Hf5W3O19 (P-1) was studied in r2SCAN, where its bulk modulus equals 180 GPa.